Simulation summary

* m-HfO₂, complex formed by hafnium-site barium and hafnium-site tin (Ba_Hf–Sn_Hf), net charge -2 e: r2SCAN (remark: such values missed their lab check) initial-state O 1s core-level shift (CLS, binding-energy scale) from the perfect lattice for one atom in the shell 3.4 Å from the defect center, ranked 3rd of the shell's 3 site classes by decreasing value -1.28 eV, initial-state O 1s core-level shift (ΔBE) from pristine bulk for one atom in the shell 3.4 Å from the defect center, ranked 2nd of the shell's 3 site classes by decreasing value -1.04 eV, initial-state ΔEB(O 1s), defective minus perfect crystal, for a single atom 3.4 Å from the defect centre (highest signed value of 3 site types there) -0.94 eV, O 1s binding energy shift relative to defect-free bulk in the initial-state approximation (single atom 3.5 Å from the defect centre) 0.00 eV, O 1s binding energy shift relative to defect-free bulk in the initial-state approximation (single atom 3.9 Å from the defect centre) 0.14 eV, O 1s binding energy shift relative to defect-free bulk in the initial-state approximation (single atom 4.1 Å from the defect centre) -0.81 eV
* beta-Ga₂O₃, complex formed by gallium-site beryllium and gallium-site titanium (Be_Ga–Ti_Ga), 0 charge state, on two gallium sites, the first with 4 oxygen neighbors at 1.84–1.87 Å, the second with 6 at 1.94–2.08 Å: r2SCAN (remark: such values missed their lab check) O 1s binding energy shift relative to defect-free bulk in the initial-state approximation (single atom 0.9 Å from the defect centre) 0.24 eV, O 1s binding energy shift relative to defect-free bulk in the initial-state approximation (single atom 2.0 Å from the defect centre) -0.52 eV, initial-state O 1s core-level binding-energy shift relative to the perfect crystal (single atom 2.4 Å from the defect center, lower value of the 2 inequivalent sites at that distance) 0.41 eV, initial-state ΔEB(O 1s) w.r.t. perfect crystal (one atom at r = 2.4 Å from defect center, higher-valued of 2 site types at this r) 0.53 eV, O 1s binding energy shift relative to defect-free bulk in the initial-state approximation (single atom 2.8 Å from the defect centre) -0.59 eV, O 1s binding energy shift relative to defect-free bulk in the initial-state approximation (single atom 2.9 Å from the defect centre) -0.63 eV
* monoclinic ZrO2 in P21/c, Cl on O's site next to a vacancy of O, charge -1, on the O site with 3 Zr at 2.05 to 2.16 Å: r2SCAN (remark: such values missed their lab check) O 1s binding energy shift relative to defect-free bulk in the initial-state approximation (single atom 2.5 Å from the defect centre) 0.09 eV, O 1s binding energy shift relative to defect-free bulk in the initial-state approximation (single atom 2.7 Å from the defect centre) -0.07 eV, initial-state O 1s core-level binding-energy shift relative to the perfect crystal (single atom 2.8 Å from the defect center, lower value of the 2 inequivalent sites at that distance) -0.16 eV, initial-state ΔEB(O 1s) w.r.t. perfect crystal (one atom at r = 2.8 Å from defect center, higher-valued of 2 site types at this r) -0.08 eV, initial-state O 1s core-level binding-energy shift relative to the perfect crystal (single atom 3.1 Å from the defect center, lower value of the 2 inequivalent sites at that distance) -0.29 eV, initial-state ΔEB(O 1s) w.r.t. perfect crystal (one atom at r = 3.1 Å from defect center, higher-valued of 2 site types at this r) 0.05 eV